Crystal; System; Theory; Remark; Segregation energy from the ninth to the sixth atomic layer, negative if favourable [eV]
biaxially strained H-covered Si(001)-(2×1), ε = −1.5%; neutral Pb atom on Si's site, cell cross-section 2.29 nm² parallel to the surface; RPBE//r2SCAN+rVV10; r2SCAN+rVV10 missed its lab check; -0.02